Calculated properties

With HSE, we obtain for ordered ZnSi0.75Ge0.25O3 (space group Cm, No. 8) (remark: doubtful: it includes the strain energy of another functional's geometry) an energy of mixing from ZnSiO3 and ZnGeO3 in the Ibam structure of 11.97 meV/atom.